Computed values

- fluorinated monoclinic HfO$_{2}$(001) surface with 7.6 bridging F atoms per nm², N atom (bonded to N) of intact adsorbed N2O, at a coverage of 0.95/nm²: r2SCAN+rVV10 (remark: one of several forms of this termination; the surface is metastable, as it has a lower form) N–N bond length 1.12 Å, height along the surface normal, measured from the adsorbate-free slab's topmost heavy atom 2.3 Å